DFT results

initially bare Ge(100), with buckled dimers (p(2×2)), after adsorbing 4.7 H per nm², removal of one surface atom as GeH2(g), 1.28 nm² cell
functional: rev-vdW-DF2//r2SCAN+rVV10
remark: not checked against measurements; an upper bound
removal energy (at the easiest site found, with any ligands taken from the surface): 4.11 eV

gaseous Al(nPr)Cl, name: chloro(propyl)aluminium
functional: r2SCAN-D4//ωB97X-D3(BJ)
adiabatic ionization energy: 6.63 eV

AlClI2 adsorbed on Al-terminated theta-CuAl2(001)
functional: RPBE//rev-vdW-DF2
remark: the same calculation in rev-vdW-DF2 missed its lab check on binding energies
harmonic free energy of adsorption at 10 Pa (200 °C): 0.04 eV
harmonic free energy of adsorption at 10 Pa (300 °C): 0.31 eV
harmonic free energy of adsorption at 10 Pa (400 °C): 0.57 eV

single added Al atom in borophosphosilicate glass of composition B:P:Si = 3:2:14, charge +1, mean over cells
functional: PBEsol on r2SCAN geometries
remark: not checked against measurements; the glass is a bond-switching model
barrier to migrate 10 Å from its lowest site: 4.32 eV

a-InZnO (In:Zn = 1:1), O atom (neighbours Zn at 1.93 Å (which has 5 O), Zn at 1.98 Å (4 O), Zn at 2.01 Å (4 O), In at 2.25 Å (6 O)), defect-free, quenched sample 3
functional: r2SCAN ΔSCF
remark: not checked against measurements; a learned potential made the glass
core-level O 1s binding-energy shift (relative to its element's mean in the defect-free film): -0.11 eV

gas-phase dissociative ionization e⁻ + nPrCHO → CH3CH2CHCHO + H⁺ + 2 e⁻, parent molecule: butanal
functional: PBE0-D3(BJ)//ωB97X-D3(BJ)
thermochemical threshold energy at 0 K: 17.26 eV

a-Al2O3 slab with 7.2 surface OH per nm², reaction [C5H7O2]* + Mo(C6H6)2 → [C5H7O2]Mo(C6H6)* + C6H6 at a full inhibitor layer of acetylacetone (enol) (bound by Hacac + OH* → C5H7O2* + H2O; 3.6 per nm²), 1.11 nm² cell
functional: r2SCAN+rVV10
remark: not checked against measurements; a structure isn't fully relaxed; one patch of a glass that a learned potential made; the slab has a lower form
reaction energy (from the separated reactants to the separated products): 1.32 eV

gas-phase ligand exchange IrCp(CO)2 + AlH3 → IrH(CO)2 + AlH2Cp
functional: r2SCAN-D4//ωB97X-D3(BJ)
remark: not checked against measurements
reaction enthalpy at 298 K: 102.3 kJ/mol

Co at the Σ11 (113)[1-10] symmetric tilt grain boundary of fcc Ir, one solute atom per 0.86 nm²
functional: DFT-PBEsol
remark: only its sign in r2SCAN was checked against measurements
Rice-Wang change in the work of separation per solute atom (negative if embrittling) (solute left where the cleavage finds it): -0.09 eV

otherwise H-covered Ge(001) with a (2×1) reconstruction, reaction PH3(g) → PH2* + H* (dissociative adsorption; PH2 goes to the Ge atom and H to the Sn atom) at the two atoms of one dimer (bare Ge and bare Sn), 2.56 nm² cell
functional: r2SCAN+rVV10
zero-point correction to the activation barrier (from the adsorbed state): -0.12 eV
zero-point correction to the transition-state energy (relative to the separated reactants): -0.03 eV
zero-point correction to the adsorption energy before reaction: 0.09 eV
zero-point correction to the reaction energy (from the separated reactants to the product): 0.01 eV

gaseous Ba(OH), name: hydroxobarium
functional: binary-encounter-Bethe (BEB) theory on Hartree-Fock orbitals with an ωB97M-V threshold
remark: not checked against measurements; too low, as an outer core shell is left out
peak total electron-impact ionization cross section: 8.62 Å²
electron energy at the peak of the ionization cross section: 30 eV

pair of neutral K and Sb atoms in vacuum, lowest electronic state found, relative to the separate atoms
functional: scalar-relativistic PBE0
remark: not checked against measurements
interaction energy (0.6 Å apart): 1005.5 eV
interaction energy (0.7 Å apart): 595.5 eV
interaction energy (0.8 Å apart): 372.7 eV
interaction energy (0.9 Å apart): 245.9 eV
interaction energy (1 Å apart): 167.4 eV
interaction energy (1.1 Å apart): 115.4 eV